Calculated properties

## MgZnO₂:Mo (space group Pmc2₁) with Mo substituting 6.25% of Zn, [Mo_Zn] = 1.3×10²¹ cm⁻³, ordered alloy, periodic array of neutral dopants, at the undoped r2SCAN lattice, site symmetry 1, no spin-orbit coupling
TASK on r2SCAN geometries results
remark: not checked against measurements; another form is close in energy, and other methods may prefer it
calculated mean energy of the fourth-lowest majority-spin Mo d level in the gap (above the valence band edge): 3.21 eV
calculated bottom of the fourth-lowest majority-spin Mo d level in the gap (above the valence band edge): 3.17 eV
calculated top of the fourth-lowest majority-spin Mo d level in the gap (above the valence band edge): 3.22 eV
filling of the fourth-lowest majority-spin Mo d level in the gap: 100 %
share on Mo of the fourth-lowest majority-spin Mo d level in the gap: 72 %